When Mg$_{4}$S$_{4}$TeZn (I$\bar{4}$, no. 82) is calculated with HSE06 (remark: doubtful: it includes the strain energy of another functional's geometry), the energy of mixing ΔE$_{mix}$ (reference states: Zn$_{5}$S$_{4}$Te and Mg$_{5}$S$_{4}$Te, both in space group I$\bar{4}$) is 16.50 meV per atom.